Simulation summary

Calculations on Fe3Mn2 in I4/mmm, No. 139 with PET-OMat-S (machine-learned potential) yield a shear modulus (Hill average) of 80.02 GPa, a Young's modulus (Hill average) of 208.7 GPa, an elastic constant C11 of 248.1 GPa, an elastic constant C12 of 144.4 GPa, an elastic constant C13 of 146.3 GPa and an elastic constant C33 of 228.6 GPa.
Calculations on Ag2ZnSnS4 in I-42m, No. 121 (P = 3 GPa) with HSE06 yield a change in volume of -4.517 %.
Calculations on C6Br4S4 in P2_1/c, No. 14 with r2SCAN+D3(BJ) yield a mean distance from the Br site to its first shell of neighbours of 1.864 Å.
With MACE-MPA-0 (machine-learned potential), we obtain for Sc6TaO12 in R-3, No. 148 a shear modulus (Hill average) of 70.13 GPa, a Young's modulus (Hill average) of 183.6 GPa, an elastic constant C11 of 246.6 GPa, an elastic constant C12 of 116.5 GPa, an elastic constant C13 of 109.9 GPa and an elastic constant C33 of 274.6 GPa.
With OFR2, we obtain for C14H14N4O6 in P-1 (+2.4% uniaxial strain along [010]) a calculated smallest direct gap of 1.960 eV.
Calculations on LaPtAsO in P4/nmm with PBEsol yield an energy of formation of -1.91 eV per atom.
Calculations on Pt2AgAuGa4 in Pm with LDA yield a density of states within about 0.2 eV of the Fermi level of 0.271 states/eV per atom.
Calculations on Sc2Se3 in Fddd, No. 70 with r2SCAN (remark: doubtful) yield a mean electron mass of 0.44 electron masses.
Calculations on RuGe in C2/m, No. 12 with HSE06 yield an energy of formation of -0.20 eV per atom.
Calculations on TaMo in C2/m, No. 12 with r2SCAN yield an elastic Debye temperature of 340.3 K.
Calculations on Pb2VMo2Se10 in P-3m1, No. 164 (cell parameters taken from Sn2VMo2Se10) with PBEsol+DMFT yield a largest lasting moment of a d shell in the paramagnet of 1.486 μB, a largest instantaneous moment of a d shell of 2.216 μB and a mass enhancement of the quasiparticles of 1.594.
With HSE06, we obtain for Na2UF8 in I4/mmm, No. 139 (+2.4% (001) biaxial strain) a calculated band gap of 4.89 eV.